{"compound": "B2 IrAl", "space_group": "Pm-3m, #221", "method": "r2SCAN meta-GGA", "remark": "not checked against measurements", "ballistic conductance per area (across the (001) plane) [×10¹⁵ S/m²]": 0.324, "ballistic conductance per area (across the (110) plane) [×10¹⁵ S/m²]": 0.308, "ballistic conductance per area (across the (111) plane) [×10¹⁵ S/m²]": 0.310, "ballistic conductance per area (mean over all planes) [×10¹⁵ S/m²]": 0.312}
{"compound": "Ca2Zn3Sn6", "space_group": "Cmcm", "system": "r2SCAN structure, axes c < a < b", "method": "DFT (PBEsol)", "ballistic conductance per area (across the (111) plane) [×10¹⁵ S/m²]": 0.261}